DFT results

compound; symmetry; theory; result
Cu3Ga3Se2Te4; C2, monoclinic; r2SCAN+rVV10; elastic constant (C46) -0.4 GPa
Na2Cu2Si4O11·2H2O; P-1, triclinic; r2SCAN; "elastic constant (C24) 1.7 GPa; elastic constant (C25) -9.8 GPa; elastic constant (C26) -18.0 GPa; elastic constant (C34) 12.1 GPa; elastic constant (C35) -12.0 GPa; elastic constant (C36) -8.9 GPa"
Ir2LaNb2; I4/mmm, tetragonal; r2SCAN; "elastic constant (C11) 248 GPa; elastic constant (C12) 130 GPa; elastic constant (C13) 115 GPa; elastic constant (C33) 190 GPa; elastic constant (C44) 47.0 GPa; elastic constant (C66) 67.5 GPa"
Al2CoLa; Cmcm, orthorhombic; r2SCAN; "elastic constant (C11) 173 GPa; elastic constant (C12) 59.6 GPa; elastic constant (C13) 70.3 GPa; elastic constant (C22) 72.5 GPa; elastic constant (C23) 47.9 GPa; elastic constant (C33) 128 GPa"
BeMgP4Sn2; I-4, tetragonal; r2SCAN; "elastic constant (C11) 103 GPa; elastic constant (C12) 52.4 GPa; elastic constant (C13) 52.2 GPa; elastic constant (C33) 113 GPa; elastic constant (C44) 50.9 GPa; elastic constant (C66) 51.0 GPa"
ScMo4; I4/m; r2SCAN; "elastic constant (C11) 295 GPa; elastic constant (C12) 164 GPa; elastic constant (C13) 122 GPa; elastic constant (C33) 366 GPa; elastic constant (C44) 56.0 GPa; elastic constant (C66) 85.4 GPa"
AuIn6Sr; P4/mmm, tetragonal; r2SCAN; "elastic constant (C11) 60.5 GPa; elastic constant (C12) 38.8 GPa; elastic constant (C13) 44.2 GPa; elastic constant (C33) 74.0 GPa; elastic constant (C44) 19.1 GPa; elastic constant (C66) 16.5 GPa"
CaTi2SnO6; Amm2; r2SCAN; "elastic constant (C11) 208 GPa; elastic constant (C12) 100 GPa; elastic constant (C13) 75.5 GPa; elastic constant (C22) 226 GPa; elastic constant (C23) 56.2 GPa; elastic constant (C33) 85.4 GPa"
Bi2CaO8Ru; P2/m, monoclinic; r2SCAN; elastic constant (C46) 14.0 GPa
Pb3SnZr5; P6_3/mcm, hexagonal; r2SCAN; "elastic constant (C11) 192 GPa; elastic constant (C12) 72.5 GPa; elastic constant (C13) 52.3 GPa; elastic constant (C33) 199 GPa; elastic constant (C44) 59.6 GPa"
FeHfRuSi; F-43m, cubic; r2SCAN; "elastic constant (C11) 422 GPa; elastic constant (C12) 141 GPa; elastic constant (C44) 109 GPa"
GaMn2Se8V2; Imm2, orthorhombic; r2SCAN; "elastic constant (C44) 32.7 GPa; elastic constant (C55) 32.0 GPa; elastic constant (C66) 15.8 GPa"
ClNbO8Pb2Se2; P2_1, monoclinic; r2SCAN; "elastic constant (C44) 25.2 GPa; elastic constant (C55) 24.2 GPa; elastic constant (C66) 28.9 GPa; elastic constant (C15) 6.7 GPa; elastic constant (C25) 5.4 GPa; elastic constant (C35) -3.3 GPa"
Fe2O5Te; P2_1/c, monoclinic; r2SCAN+U; elastic constant (C46) 0.5 GPa
lithium carbide (Li2C2); Immm, orthorhombic; r2SCAN; "elastic constant (C44) 21.4 GPa; elastic constant (C55) 28.3 GPa; elastic constant (C66) 17.4 GPa"
CaMn4O12Y3; Pm, monoclinic; r2SCAN+U; elastic constant (C46) 4.1 GPa
Ba2CaS4Sn; P2/m, monoclinic; r2SCAN+rVV10; elastic constant (C46) 14.6 GPa
Au2Ba2Ca3; C2/m, monoclinic; r2SCAN; "elastic constant (C11) 23.4 GPa; elastic constant (C12) 18.5 GPa; elastic constant (C13) 14.9 GPa; elastic constant (C22) 36.0 GPa; elastic constant (C23) 16.6 GPa; elastic constant (C33) 30.6 GPa"
As2Sc4SeTe; P2/m, monoclinic; r2SCAN; elastic constant (C46) 17.3 GPa
GaInZn; P4/nmm, tetragonal; r2SCAN; "elastic constant (C11) 79.4 GPa; elastic constant (C12) 42.0 GPa; elastic constant (C13) 43.8 GPa; elastic constant (C33) 83.5 GPa; elastic constant (C44) 9.9 GPa; elastic constant (C66) 8.7 GPa"
CoMn2O6; C2/m, monoclinic; r2SCAN+U+rVV10; elastic constant (C46) 59.7 GPa
Cu4ScY; Immm, orthorhombic; r2SCAN; "elastic constant (C11) 140 GPa; elastic constant (C12) 69.0 GPa; elastic constant (C13) 112 GPa; elastic constant (C22) 102 GPa; elastic constant (C23) 63.7 GPa; elastic constant (C33) 149 GPa"
Cl6IRb; C2/c, monoclinic; r2SCAN+rVV10; elastic constant (C46) -0.9 GPa
C18H24Au2Cl2N8P2; P-1, triclinic; r2SCAN+rVV10; "elastic constant (C44) 3.6 GPa; elastic constant (C55) 6.0 GPa; elastic constant (C66) 3.6 GPa; elastic constant (C14) -2.2 GPa; elastic constant (C15) 1.4 GPa; elastic constant (C16) 2.9 GPa"